Computed values

CaH(NH₂) (I4₁md) was studied in r2SCAN, where its average volume per atom equals 12.3 Å³ per atom. HfGaAl (Imma) was studied in r2SCAN, where its bulk elastic modulus equals 128 GPa. Within r2SCAN, Cr₃IrN (Pm-3m) is found to have a mass density of 10.31 g/cm3, an energy above the lowest-energy combination of other phases of 85 meV/atom, a crystal binding energy relative to isolated atoms of 4.83 eV per atom and a N(E_F) of 0.59 per eV per atom. ThZr5Pt3 (Fmm2) was studied in r2SCAN, where its net magnetization equals 0.00 μB per atom. Within r2SCAN, Gd2Rh4CdPb (P4/mmm) is found to have a net magnetization of 1.77 μB per atom. CaFeSiN₃ (Cc) was studied in r2SCAN, where its average volume per atom equals 12.1 Å³ per atom. NaMnVO4 (Cc) was studied in PBE+U, where its mass density equals 3.40 g/cm3. Fe₂ZrSb (Fm-3m) was studied in r2SCAN, where its mass density equals 8.69 g/cm3, its energy above the lowest-energy combination of other phases equals 299 meV/atom, its crystal binding energy relative to isolated atoms equals 4.50 eV per atom and its N(E_F) equals 0.32 per eV per atom. Within r2SCAN, K₂C₂O₅ (C2) is found to have a mass density of 2.17 g/cm3, an energy above the lowest-energy combination of other phases of -21 meV/atom and a crystal binding energy relative to isolated atoms of 5.21 eV per atom. Lu₂Pd₂Pb (P4/mbm) was studied in r2SCAN, where its ΔE_f equals -0.85 eV per atom. orthorhombic CsSrCl₃ (Pnma) was studied in PBE, where its mass density equals 2.97 g/cm3, its energy above the lowest-energy combination of other phases equals -18 meV/atom and its crystal binding energy relative to isolated atoms equals 3.68 eV per atom. Within r2SCAN, LaGaOSe₂ (Pca2₁) is found to have a net magnetization of 0.00 μB per atom.